Simulation summary

| compound | symmetry | functional | calculated band gap [eV] | measured |
|---|---|---|---|---|
| wurtzite MgTe | - | r2SCAN+rVV10 | 3.16 | band gap 3.49 eV (β, wurtzite, direct) |
| CoZnGa | Pmmm | r2SCAN meta-GGA | 0.00 | - |
| LuIn | P4/mmm | r2SCAN meta-GGA | 0.00 | - |
| La2PbTe | P4/mmm, no. 123 | HSE06 hybrid DFT | 0.00 | - |